We ran PBEsol on an atomically thin sheet of UO₂F₂ and found that its lattice parameter a is 4.191 Å, its average nearest-neighbor distance is 2.021 Å, its thickness excluding van der Waals radii is 3.510 Å and its average distance between U and its 2 nearest neighbours is 1.755 Å.
We ran HSE06 on Co substituting for Mg in MgO2 (space group Pa-3) (1 in 16) (remark: doubtful: two programs disagree under PBEsol) and found that its substitution energy E_sub is 2.40 eV.
We ran optB88-vdW on Ni_Pt in CaLaPt₄ (space group No. 216) (1 in 16) and found that its mean density of states in a window of roughly ±0.4 eV centred on EF is 0.604 states/eV per atom.
When In substituting for Au (site 2 of 5) in Au12Ag3Al (space group P4/mmm) (1 in 24) is calculated with r2SCAN+D3(BJ), the mean density of states in a window of roughly ±0.4 eV centred on EF is 0.272 states/eV per atom.
When Asᵢ[0] in In₄AlAs₄Sb (space group No. 119) (30-atom cell) is calculated with r2SCAN+rVV10, the theoretical ε(lowest unoccupied) − ε(highest occupied) is 0.000 eV.
When Se_W[0] (next to 6 S) in WMoSSe₃ (space group No. 187) (36-atom cell, from the pure elements) is calculated with r2SCAN+D3(BJ), the defect formation enthalpy ΔHf is 5.54 eV.
When V_Ni[0] (site 2 of 3) in PtNi₃ (space group No. 65) (32-atom cell, Ni-rich) is calculated with PET-OMat-S (machine-learned potential), the defect formation enthalpy ΔHf is 1.36 eV.
We ran PBEsol on ordered Cs₁.₅Rb₁.₅Bi(112̄0) (space group No. 156) (6.4 Å film) and found that its average nearest-neighbor distance is 3.725 Å, its extent of the slab's atomic coordinates along the surface normal is 4.229 Å and its minimum atomic pair distance r_min is 3.573 Å.
We ran LDA on PtAg₃(100) (space group No. 139) (8.1 Å film) and found that its mean density of states in a window of roughly ±0.2 eV centred on EF is 0.316 states/eV per atom.
We ran r2SCAN+SOC on Zn_Au[0] in Ba₄Rh₂AuZn (space group No. 187) (32-atom cell, from the pure elements) and found that its defect formation enthalpy ΔHf is 0.19 eV.
When As_P in Ba₄GeP (space group No. 123) (1 in 4) is calculated with AM05, the mean density of states in a window of roughly ±0.4 eV centred on EF is 0.622 states/eV per atom.
We ran EV93 on Mn_V in VIn₂AlO₆ (space group No. 146) (1 in 4) and found that its M_tot per cell is 10.01 μ_B and its highest spin moment of any atom is 4.244 μ_B.